First-principles data

Task: estimate the PBE0 result for Al5P3As2 (I-4m2).
Answer: calculated Eg^dir 3.037 eV

Task: estimate the B3PW91 result for half-Heusler TaIrGe.
Answer: calculated Eg^dir 2.894 eV

Q: What does HSE06 give for ordered Sn₀.₁₂₅Si₀.₈₇₅ (No. 121) (-3% biaxial strain in the (001) plane, other dimensions held)?
A: The calculated Eg^dir is 1.170 eV.

Task: estimate the OFR2 result for Ga₇P₃As₃Sb (No. 160) (-1.2% uniaxial strain along [0001]) (remark: doubtful: the gap is so narrow that the bands may be crossed or inverted).
Answer: calculated Eg^dir 0.048 eV